DFT results

HSE06+D3 predicts that C6H12O2 (P-1) has a calculated VBM–CBM gap of 7.18 eV.

HSE06 gives NbPdNO (P4/nmm) (on the lattice of NbNiNO) a calculated VBM–CBM gap of 0.00 eV.

HSE06 gives Ru3CuAl4 (Cmmm) a calculated VBM–CBM gap of 0.00 eV.

HSE06 predicts that WMo5N3 (P3m1) (+1% biaxial strain in the (0001) plane) has a calculated VBM–CBM gap of 0.00 eV.

HISS gives La6Mn2InGaS14 (P3) (spins ferromagnetic) a calculated VBM–CBM gap of 3.33 eV.

r²SCAN gives SrNiSO6 (P312) a calculated VBM–CBM gap of 1.54 eV.

HSE06 gives CaMoO3 (I4/mcm) a calculated VBM–CBM gap of 0.00 eV.

GW (G0W0@r2SCAN) predicts that AlGaNb2O8 (Cm) (under uniaxial strain of -0.5% in the [001] direction) has a calculated VBM–CBM gap of 5.50 eV.

rVV10 predicts that C22H25Br2NO2S2Pb (P-1) has a calculated VBM–CBM gap of 1.64 eV.

revPBE0 gives C5H5N3O (P-1) (under 6 GPa pressure) a calculated VBM–CBM gap of 4.03 eV.

HSE06 gives CuSi (F-43m) a calculated VBM–CBM gap of 0.00 eV.

GGA-PBEsol gives MgCd2SSe2 (Cmc21) a calculated VBM–CBM gap of 1.37 eV.